Simulation summary

[rVV10] Pt2VS6 (space group C2/m), on the lattice of Pt2TaS6: average nearest-neighbor distance = 2.426 Å, avg. NN distance at the V site (6 neighbors) = 2.432 Å
[r2SCAN] Pd2Ni13 (space group P-1, triclinic), cell parameters taken from Pd2Cu13: average nearest-neighbor distance = 2.491 Å, avg. NN distance at the Ni site (12 neighbors) = 2.561 Å